First-principles data

## NiCu$_{4}$ in I4/m, tetragonal, -2.4% (001) biaxial strain
DFT (LDA) results
near-Fermi-level density of states (DOS, window half-width ≈ 0.2 eV): 0.418 states/eV per atom

## TiNb$_{2}$Pt in Ama2, orthorhombic
DFT-PBEsol results
near-Fermi-level density of states (DOS, window half-width ≈ 0.2 eV): 0.700 states/eV per atom
G$_{Hill}$: 99.93 GPa
Young's modulus (Voigt–Reuss–Hill average): 258.8 GPa
isotropic Poisson ratio (VRH): 0.295
longitudinal sound velocity v$_{l}$ (polycrystalline): 5.629 km/s
S-wave velocity of the polycrystalline material: 3.036 km/s

## ZnFe$_{7}$N$_{2}$ in I4/mmm, tetragonal
DFT (r2SCAN) results
near-Fermi-level density of states (DOS, window half-width ≈ 0.2 eV): 0.517 states/eV per atom
spin polarisation of the electronic states near the Fermi level: -78.86 %
maximum local spin moment: 3.015 μ_B

## 1T-TaSe$_{2}$ in P-3m1, trigonal
sX-LDA results
near-Fermi-level density of states (DOS, window half-width ≈ 0.2 eV): 0.423 states/eV per atom
⟨v$_{F}$⟩: 6.385 10⁵ m/s

## CaIrCoSi$_{2}$ in I-4m2, tetragonal
optPBE-vdW results
near-Fermi-level density of states (DOS, window half-width ≈ 0.2 eV): 0.350 states/eV per atom

## V6PtMg in Pm-3
DFT (LDA) results
near-Fermi-level density of states (DOS, window half-width ≈ 0.2 eV): 1.271 states/eV per atom

## Al$_{5}$P$_{4}$Sb in R3m, rhombohedral
WC results
near-Fermi-level density of states (DOS, window half-width ≈ 0.2 eV): 0.045 states/eV per atom

## Sr$_{2}$GaO$_{4}$ in I4/mmm, tetragonal
LAK results
remark: doubtful: the average over energy may be far from the value at the Fermi level itself, and can even change the other way
near-Fermi-level density of states (DOS, window half-width ≈ 0.2 eV): 1.314 states/eV per atom

## L21 YCu$_{2}$In
rSCAN results
near-Fermi-level density of states (DOS, window half-width ≈ 0.2 eV): 0.324 states/eV per atom
⟨v$_{F}$⟩: 7.140 10⁵ m/s

## CoGe$_{2}$ in Pnnm, orthorhombic, lattice parameters set to IrGe$_{2}$ values
DFT-PBEsol results
near-Fermi-level density of states (DOS, window half-width ≈ 0.2 eV): 0.679 states/eV per atom
maximum local spin moment: 0.475 μ_B

## Nd$_{2}$Ni$_{2}$GeSi in P-6m2, hexagonal
DFT-PBEsol results
remark: doubtful
near-Fermi-level density of states (DOS, window half-width ≈ 0.2 eV): 2.061 states/eV per atom

## Ta2AsP in R3m
DFT-PBEsol results
near-Fermi-level density of states (DOS, window half-width ≈ 0.2 eV): 0.585 states/eV per atom
⟨v$_{F}$⟩: 4.323 10⁵ m/s
G$_{Hill}$: 73.45 GPa
Young's modulus (Voigt–Reuss–Hill average): 195.2 GPa
c$_{11}$: 260.0 GPa
c$_{12}$: 113.8 GPa

## Zr$_{2}$AlN in R3m, rhombohedral, lattice parameters set to Zr$_{2}$GaN values
hybrid DFT (HSE06) results
near-Fermi-level density of states (DOS, window half-width ≈ 0.2 eV): 0.323 states/eV per atom
⟨v$_{F}$⟩: 5.532 10⁵ m/s

## La$_{2}$Ni$_{2}$Ga in Immm, orthorhombic
DFT-PBEsol results
near-Fermi-level density of states (DOS, window half-width ≈ 0.2 eV): 0.751 states/eV per atom
G$_{Hill}$: 26.57 GPa
Young's modulus (Voigt–Reuss–Hill average): 72.18 GPa
isotropic Poisson ratio (VRH): 0.358
longitudinal sound velocity v$_{l}$ (polycrystalline): 3.917 km/s
S-wave velocity of the polycrystalline material: 1.841 km/s

## NbSi$_{2}$ in Cmcm, orthorhombic, +2.4% (001) biaxial strain
rVV10 results
near-Fermi-level density of states (DOS, window half-width ≈ 0.2 eV): 0.456 states/eV per atom
E$_{strain}$: 14.06 meV atom⁻¹
average in-plane stress (tensile positive): 5.788 GPa

## BaPt$_{3}$Cu$_{2}$ in P6/mmm, hexagonal
TM results
near-Fermi-level density of states (DOS, window half-width ≈ 0.2 eV): 0.487 states/eV per atom